With HSE06 hybrid DFT, we obtain for substitutional oxygen on the boron site (O_B) (6-fold site) in ZrIr3B4 in P63/m (substitution level 1/16) an energy of substitution of 0.88 eV. Calculations on substitutional chlorine on the selenium site (Cl_Se) (site 3 of 3) in Sc5TeSe5 in P-1 (substitution level 1/15) with DFT (PBEsol) yield an energy of substitution of 0.36 eV.